- La$_3$LuCo$_2$Sn$_5$ in Cm: r²SCAN mass density 7.829 g/cm³, mean NN distance 2.810 Å, unit-cell parameter a 14.24 Å, b 4.529 Å, c-axis length 11.00 Å, lattice angle β of the conventional cell 128.8 degrees
- BeMg$_2$SeS$_2$ in Cm: HSE mass density 2.663 g/cm³, mean NN distance 2.287 Å, unit-cell parameter a 20.41 Å, b 3.874 Å, c-axis length 6.702 Å, lattice angle β of the conventional cell 109.2 degrees